[r2SCAN, from the optical spectrum] Ba4Sb4I3 in I4/mmm, #139: plasma energy of the free electrons = 4.44 eV
[PBEsol, from the optical spectrum] SrPd2Al2 in I4/mmm, #139, wavelength: 633, thickness: 10: plasma energy of the free electrons = 5.75 eV
[r2SCAN, from the optical spectrum] Ba5Nb8O18 in P4/mmm, #123: plasma energy of the free electrons = 3.47 eV
[r2SCAN, from the optical spectrum] Cs2AgBr4 in I4/mmm, #139: plasma energy of the free electrons = 1.63 eV